DFT results

crystal & symmetry & case & method & remark & compressive true stress σ$_{true}$ at 14% compressive strain [GPa] & compressive true stress σ$_{true}$ at 15% compressive strain [GPa] & compressive true stress σ$_{true}$ at 16% compressive strain [GPa] & compressive true stress σ$_{true}$ at 16.5% compressive strain [GPa] & compressive true stress σ$_{true}$ at 17% compressive strain [GPa] & compressive true stress σ$_{true}$ at 18% compressive strain [GPa] \\
\hline
elemental ruthenium & No. 194 & [2$\bar{1}$$\bar{1}$0] compression with full transverse and shear relaxation & DFT-PBEsol & past the first instability in r2SCAN & 120.0 & 126.6 & 127.7 & 127.0 & 120.8 & 120.5 \\